Ti$_4$MoC$_4$ [I4/m], (001) facet, 4.3 Å thick film / PBEsol / γ$_{surf}$: 1.93 J/m^2
CrRu$_3$ [P$\bar{6}$m2], (11$\bar{2}$0) facet, 4.0 Å thick film / r2SCAN+rVV10 / γ$_{surf}$: 3.41 J/m^2
USn3 [Pm-3m], (111) surface, 10.5 Å film / HSE06 (remark: not the ground state; doubtful: it includes the strain energy of another functional's geometry) / γ$_{surf}$: 0.39 J/m^2
ScAuAg [P4/nmm], (100) facet, 7.0 Å thick film / PBEsol / γ$_{surf}$: 1.71 J/m^2
CoPt2Al4 [R-3m], (0001) surface, 20.3 Å film / r2SCAN+SOC / γ$_{surf}$: 1.53 J/m^2
VMo$_3$ [Fm$\bar{3}$m], (110) facet, 4.4 Å thick film / HSE06 (remark: doubtful: it includes the strain energy of another functional's geometry) / γ$_{surf}$: 3.18 J/m^2
Zr$_2$S [P$\bar{3}$m1], (11$\bar{2}$0) facet, 14.1 Å thick film / HSE06 (remark: doubtful: it includes the strain energy of another functional's geometry) / γ$_{surf}$: 1.77 J/m^2
TiRu$_5$Si$_4$ [P4/mmm], (110) facet, 8.3 Å thick film / MACE-MPA-0 (machine-learned potential) / γ$_{surf}$: 1.86 J/m^2
Nb2WMo [P4/mmm], (110) surface, 9.0 Å film / PET-OMat-S (machine-learned potential) / γ$_{surf}$: 2.62 J/m^2
SrAu$_3$ [R$\bar{3}$m], (11$\bar{2}$0) facet, 4.7 Å thick film / PBEsol / γ$_{surf}$: 0.83 J/m^2
Ni$_2$PtF$_8$ [C2/m], (110) facet, 10.8 Å thick film / HSE06 (remark: not the ground state) / γ$_{surf}$: 0.91 J/m^2
Cu$_3$Sn [P6$_3$/mmc], (11$\bar{2}$0) facet, 13.7 Å thick film / PBEsol / γ$_{surf}$: 1.20 J/m^2
YIr$_2$P$_2$ [P4/nmm], (100) facet, 8.2 Å thick film / r2SCAN / γ$_{surf}$: 1.29 J/m^2
CaLaCuGa [F-43m], (110) surface, 12.8 Å film / r2SCAN / γ$_{surf}$: 0.84 J/m^2
ZrCuSn [P63mc], (11-20) surface, 6.6 Å film / HISS (remark: doubtful: it includes the strain energy of another functional's geometry) / γ$_{surf}$: 1.63 J/m^2
AgAl$_8$ [I4/mmm], (101) facet, 10.9 Å thick film / PET-OMAD-S (machine-learned potential) / γ$_{surf}$: 1.03 J/m^2
LaAlGe2 [Cmcm], (001) surface, 11.8 Å film / LDA (remark: doubtful: it includes the strain energy of another functional's geometry) / γ$_{surf}$: 0.67 J/m^2
RbH$_2$OF [Pnma], (010) facet, 6.2 Å thick film / PBEsol / γ$_{surf}$: 0.25 J/m^2
Mg2PtSn [P4/mmm], (110) surface, 8.9 Å film / MACE-MPA-0 (machine-learned potential) / γ$_{surf}$: 0.74 J/m^2
SrMgAgAl$_2$ [Imm2], (010) facet, 4.5 Å thick film / PET-OMat-S (machine-learned potential) / γ$_{surf}$: 0.71 J/m^2
YSc$_2$N$_3$ [Cmcm], (100) facet, 17.1 Å thick film / PET-MAD-S 1.6 (machine-learned potential) / γ$_{surf}$: 1.64 J/m^2
Ba$_2$LaAu [P4mm], (110) facet, 5.5 Å thick film / r2SCAN / γ$_{surf}$: 0.45 J/m^2
Ir$_2$Cu$_3$Al$_3$ [P3m1], (11$\bar{2}$0) facet, 4.2 Å thick film / HSE06 (remark: doubtful: it includes the strain energy of another functional's geometry) / γ$_{surf}$: 1.62 J/m^2
Rb$_2$MgClBr$_3$ [Immm], (100) facet, 10.0 Å thick film / HSE12+SOC (remark: doubtful: it includes the strain energy of another functional's geometry) / γ$_{surf}$: 0.17 J/m^2
LaCu2P2 [I4/mmm], (100) surface, 5.8 Å film / PET-MAD-S 1.6 (machine-learned potential) / γ$_{surf}$: 1.45 J/m^2
NiPt [I4$_1$/amd], (001) facet, 9.5 Å thick film / MEAM (force field) / γ$_{surf}$: 2.14 J/m^2
CsNa$_2$H$_2$F [Immm], (010) facet, 9.2 Å thick film / HSE06 / γ$_{surf}$: 0.20 J/m^2
Fr2TaOCl5 [I4mm], (100) surface, 3.5 Å film / SOGGA (remark: doubtful: it includes the strain energy of another functional's geometry) / γ$_{surf}$: 0.11 J/m^2
Co2NiCu2 [I4mm], (110) surface, 6.9 Å film / HSE06 (remark: doubtful: it includes the strain energy of another functional's geometry) / γ$_{surf}$: 1.54 J/m^2
AgCu$_4$Al$_2$ [I4/mmm], (100) facet, 6.0 Å thick film / HISS (remark: doubtful: it includes the strain energy of another functional's geometry) / γ$_{surf}$: 1.50 J/m^2
In2AlF6 [C2/m], (010) surface, 3.6 Å film / SevenNet-l3i5 (machine-learned potential) / γ$_{surf}$: 0.15 J/m^2
Pb$_3$SSe$_2$ [P2$_1$/m], (010) facet, 6.4 Å thick film / r2SCAN / γ$_{surf}$: 0.48 J/m^2